{"formula": "Ba2ZrMoO6", "sg": "I4/mmm", "case": "neutral Ba vacancy, 30-atom cell, from the pure elements", "xc": "r²SCAN", "formation energy [eV]": 4.69}
{"formula": "Cu14ZnSn", "sg": "Amm2, no. 38", "case": "neutral Cu vacancy (V_Cu) (site 5 of 7), 48-atom cell, from the pure elements", "xc": "MACE-MPA-0 (machine-learned potential)", "formation energy [eV]": 1.16}
{"formula": "Sc2TiVO6", "sg": "R3, no. 146", "case": "neutral vanadium vacancy (Vac_V), 40-atom cell, from the pure elements", "xc": "AM05", "remark": "not the ground state; doubtful: it includes the strain energy of another functional's geometry", "formation energy [eV]": 1.00}
{"formula": "Cd4Hg2Se5Te", "sg": "P3m1, no. 156", "case": "neutral Hg vacancy (V_Hg) (site 1 of 2), 48-atom cell, from the pure elements", "xc": "PBEsol", "remark": "doubtful", "formation energy [eV]": 1.99}
{"formula": "TlMnVCl6", "sg": "P312, no. 149", "case": "neutral Cu interstitial defect (Cu_i), 27-atom cell, from the pure elements", "xc": "r²SCAN", "remark": "doubtful: the reference from which the result counts may be unsound", "formation energy [eV]": -0.07}
{"formula": "HfTi3C2", "sg": "P63/mmc, no. 194", "case": "neutral Ti antisite on the Hf site (Ti_Hf), 48-atom cell, from the pure elements", "xc": "PBEsol", "formation energy [eV]": 0.09}
{"formula": "HfZrBi", "sg": "I4mm, no. 107", "case": "neutral Bi vacancy (V_Bi), 27-atom cell, from the pure elements", "xc": "optB88-vdW", "remark": "doubtful: it includes the strain energy of another functional's geometry", "formation energy [eV]": 2.85}
{"formula": "CdZn7S7Se", "sg": "Pm, no. 6", "case": "neutral Cd interstitial (Cd_i), 32-atom cell, from the pure elements", "xc": "r2SCAN+D3(BJ)-ATM", "formation energy [eV]": 3.67}